Crystal & Space group & Case & Theory & Result \\
\hline
(1 0 0)-oriented monoclinic IrCoGeSi surface & P2$_{1}$ & 4.7 Å film & PBE & average nearest-neighbor distance 2.390 Å; film thickness measured between the outermost atomic centers 3.138 Å; shortest interatomic distance 2.368 Å \\
(0 0 1)-oriented rock-salt HfC surface & Fm-3m & 7.0 Å film & PBE & average nearest-neighbor distance 2.276 Å; film thickness measured between the outermost atomic centers 4.627 Å; shortest interatomic distance 2.237 Å \\
(1 0 0)-oriented tetragonal Ni$_{6}$SiSe$_{2}$ surface & I4mm & 5.3 Å film & PBEsol & average nearest-neighbor distance 2.309 Å; film thickness measured between the outermost atomic centers 4.199 Å; shortest interatomic distance 2.256 Å \\
(1 0 0)-oriented monoclinic IrCo$_{4}$ surface & C2/m & 3.6 Å film & PBE & average nearest-neighbor distance 2.404 Å; film thickness measured between the outermost atomic centers 2.631 Å; shortest interatomic distance 2.376 Å \\
EuO & Fm-3m & (110) surface, 8.8 Å film & PBEsol & average nearest-neighbor distance 2.379 Å; film thickness measured between the outermost atomic centers 7.068 Å; shortest interatomic distance 2.287 Å \\
TaW3Si8 & Cmmm & (010) surface, 7.9 Å film & PBEsol & average nearest-neighbor distance 2.536 Å; film thickness measured between the outermost atomic centers 6.474 Å; shortest interatomic distance 2.506 Å \\
(10-10)-oriented hexagonal HfReSi surface & P-62m & 6.0 Å film & r2SCAN & average nearest-neighbor distance 2.546 Å; film thickness measured between the outermost atomic centers 4.528 Å; shortest interatomic distance 2.405 Å \\
(1 1 0)-oriented orthorhombic TiTaGe$_{2}$Si$_{2}$ surface & F222 & 4.2 Å film & PBEsol & average nearest-neighbor distance 2.560 Å; film thickness measured between the outermost atomic centers 3.005 Å; shortest interatomic distance 2.514 Å \\
tetragonal Fe$_{2}$PCl & P4mm & isolated sheet, 1 layer & rev-vdW-DF2 & average nearest-neighbor distance 2.328 Å; height difference Δz between the highest and lowest atoms 3.256 Å; lattice constant a 3.422 Å \\
(11-20)-oriented rhombohedral ordered Na$_{0.5}$Li$_{0.5}$Cl surface & R-3m & 5.6 Å film & PBEsol & average nearest-neighbor distance 2.523 Å; film thickness measured between the outermost atomic centers 3.895 Å; shortest interatomic distance 2.418 Å \\
PdAs2 & Pa-3 & (001) surface, 6.0 Å film & LDA & average nearest-neighbor distance 2.388 Å; film thickness measured between the outermost atomic centers 4.038 Å; shortest interatomic distance 2.387 Å \\
Ti$_{2}$HgSn & - & thin (110)-oriented layer, about 7 Å thick ({101} on the underlying tetragonal axes), with Zn for the outermost Hg & PBEsol & average nearest-neighbor distance 2.787 Å; height difference Δz between the highest and lowest atoms 5.301 Å; distance from a substituted site to the nearest host atom in the film 2.786 Å \\
TiRuGe & - & (001) film, about 12 Å thick (on the ordered crystal's own axes), with Ta for the outermost Ti & PBEsol & average nearest-neighbor distance 2.601 Å; height difference Δz between the highest and lowest atoms 9.717 Å; distance from a substituted site to the nearest host atom in the film 2.576 Å \\
(0 1 0)-oriented monoclinic TaNbCN surface & Cm & 9.0 Å film & PBE & average nearest-neighbor distance 2.148 Å; film thickness measured between the outermost atomic centers 7.325 Å; shortest interatomic distance 2.014 Å \\
(11-20)-oriented rhombohedral CaMgGe$_{2}$Si$_{2}$ surface & R3m & 3.8 Å film & PBEsol & average nearest-neighbor distance 2.526 Å; film thickness measured between the outermost atomic centers 2.363 Å; shortest interatomic distance 2.293 Å \\
(0 1 0)-oriented monoclinic Li$_{2}$TaNbN$_{4}$ surface & C2/m & 4.6 Å film & LDA & average nearest-neighbor distance 2.012 Å; film thickness measured between the outermost atomic centers 3.004 Å; shortest interatomic distance 1.957 Å \\